Calculated properties

Au1 F6 Sb1 (space group P1̄), O(F) defect (site 2 of 3), 1 in every 24 substituted / PBEsol / total magnetic moment per cell 1 Bohr magnetons / largest on-site spin moment 0.272 Bohr magnetons
rock-salt BaO, P(O) defect, 1 in every 16 substituted / r²SCAN+D3(BJ) / total magnetic moment per cell 1 Bohr magnetons / largest on-site spin moment 0.578 Bohr magnetons
WO3 (space group Pbcn), Hf substituting for W, 1 in 8 / r2SCAN (remark: doubtful: the k-mesh, or the interpolation on it, may be too coarse) / total magnetic moment per cell 1.999 Bohr magnetons / largest on-site spin moment 0.156 Bohr magnetons
MnAl intermetallic (space group Pm3̄m), Zr(Mn) defect, 1 in every 16 substituted / r2SCAN (remark: doubtful) / total magnetic moment per cell 50.12 Bohr magnetons
O3 Si1 Sr1 (space group Pm3̄m), Ir(Si) defect, 12.5% Ir substitution / LDA / total magnetic moment per cell 0.998 Bohr magnetons / largest on-site spin moment 0.493 Bohr magnetons
BaMgTe2O7 (space group Ama2), Sb substituting for Te (4-fold site), 1 in 12 / PBEsol (remark: doubtful: the cell isn't fully relaxed) / total magnetic moment per cell 1 Bohr magnetons / largest on-site spin moment 0.142 Bohr magnetons
cesium vanadium oxide Cs₂V₅O₁₃ (space group I4mm), neutral v(O) defect (site 3 of 4), supercell of 40 atoms / r2SCAN / total magnetic moment per cell 4 Bohr magnetons
magnesium zirconium titanium oxide Mg₂ZrTiO₆ (space group P4mm), Ta(Ti) defect, 1 in every 4 substituted / PBEsol (remark: doubtful: the moment doesn't fit the electron count, so bands are partly filled on this k-mesh) / total magnetic moment per cell 0.778 Bohr magnetons / largest on-site spin moment 0.170 Bohr magnetons